Calculated properties

When Cd5ZnSe4Te2 [Cm] is calculated with HSE06, the calculated largest spacing between adjacent energy levels near the Fermi level is 1.321 eV and the calculated E_gap (HOMO-LUMO) is 1.321 eV. We ran HSE06 on the (11-20) rhombohedral Cd5 S1 Se3 Te1 surface [R3m] (8.6 Å film) and found that its ⟨dNN⟩ is 2.592 Å, its slab thickness between the outermost nuclei is 7.614 Å and its shortest interatomic contact is 2.473 Å.